Compound; Case; Theory; Remark; Core-level Ti 2p3/2 binding-energy shift (relative to Ti bonded to 4 N in gaseous Ti(NMe2)4) [eV]; Final-state (screening) part of the Ti 2p3/2 shift (relative to Ti bonded to 4 N in gaseous Ti(NMe2)4) [eV]
bare (100)-oriented silicon surface with asymmetric dimers in a primitive (2×2) pattern; "Ti atom (in C6H18N3Ti; bonded to 3 N, and to Si of the surface) of the adsorbed product of the step Ti(NMe2)4 → Ti(NMe2)3* + NMe2*, coverage 0.85 per nm²"; r2SCAN ΔSCF on r2SCAN+rVV10 geometries; "not checked against measurements; the product may have lower forms; less sure, as electrons probably drifted into a level that the hole pulls down; less sure for a transition metal in a compound"; 0.13; -2.21